| Formula | Symmetry | System | Method | Remark | Result |
|---|---|---|---|---|---|
| tetragonal FrRb2TaTe4 | I-42m | (0 0 1) surface plane, 9.2 Å slab | HSE | - | computed energy band gap 2.13 eV |
| orthorhombic FeZnSnO4 | Imma | neutral iron-on-tin antisite defect (Fe_Sn), 28-atom supercell | r²SCAN+rVV10 | - | DOS within ~0.4 eV of EF 0.185 states/eV per atom; spin polarisation near the Fermi level -96.47 %; net spin magnetisation per cell 22.02 μ_B; highest spin moment of any atom 3.779 μ_B |
| cubic Nb3Te | Pm-3n | aluminum at the niobium position (Al_Nb), sublattice concentration 1/24 | HSEsol | - | DOS within ~0.4 eV of EF 0.404 states/eV per atom |
| hexagonal ZrNi6Si4 | P-6m2 | tin at the silicon position (Sn_Si) (6-fold site), sublattice concentration 1/12 | HISS | - | DOS within ~0.4 eV of EF 0.339 states/eV per atom |
| monoclinic La3Rh2Pt7 | C2/m | neutral platinum vacancy (V_Pt) (6-fold site), 36-atom supercell | optB88-vdW | - | DOS within ~0.4 eV of EF 0.782 states/eV per atom |
| orthorhombic Rb2AgNbS4 | Fddd | (0 1 0) surface plane, 13.5 Å slab | HISS+SOC | - | computed energy band gap 3.02 eV |
| orthorhombic TiRuSi | Pnma | neutral titanium-on-silicon antisite defect (Ti_Si), 24-atom supercell | GGA-PBEsol | doubtful: the average over energy may be far from the value at the Fermi level itself, and can even change the other way | DOS within ~0.4 eV of EF 0.666 states/eV per atom |
| CdHgZnS3 | Pmm2 | In substituting for Zn (site 2 of 2), 1 in 4 | r²SCAN | - | length of lattice vector a 4.061 Å; unit-cell parameter b 12.32 Å; cell parameter along the c axis 5.832 Å; avg. dopant–NN distance (4 neighbors) 2.504 Å; relative variation of the volume per atom 3.656 % |